Simulation summary

- In0.0625Al0.9375As/GaAs on GaAs(001): HSE06+SOC band offset CBM(GaAs) − CBM(In0.0625Al0.9375As) -0.116 eV, band offset VBM(In0.0625Al0.9375As) − VBM(GaAs) -0.503 eV, theoretical band gap E_g of In0.0625Al0.9375As 1.923 eV, theoretical band gap E_g of GaAs 1.304 eV
- AlAs/InAlP (37.5% In) heterojunction, coherently strained to (110)-oriented AlAs: HSE06+SOC band offset CBM(In0.375Al0.625P) − CBM(AlAs) -0.032 eV, band offset VBM(AlAs) − VBM(In0.375Al0.625P) 0.220 eV, theoretical band gap E_g of AlAs 1.992 eV, theoretical band gap E_g of In0.375Al0.625P 2.181 eV
- GaAsSb (6.25% Sb)/Zn0.25Cd0.75S0.8125Se0.1875 heterojunction, coherently strained to (110)-oriented Ge: HSE06+SOC (remark: this method failed a lab check: barrier for electrons) band offset CBM(Zn0.25Cd0.75S0.8125Se0.1875) − CBM(GaAs0.9375Sb0.0625) -0.404 eV
- GaAsSb (93.75% Sb)/Al0.1875Ga0.8125As0.25Sb0.75 heterojunction, coherently strained to (001)-oriented GaAs0.125Sb0.875: HSE06+SOC band offset CBM(Al0.1875Ga0.8125As0.25Sb0.75) − CBM(GaAs0.0625Sb0.9375) -0.072 eV, band offset VBM(GaAs0.0625Sb0.9375) − VBM(Al0.1875Ga0.8125As0.25Sb0.75) 0.170 eV, theoretical band gap E_g of GaAs0.0625Sb0.9375 0.583 eV, theoretical band gap E_g of Al0.1875Ga0.8125As0.25Sb0.75 0.680 eV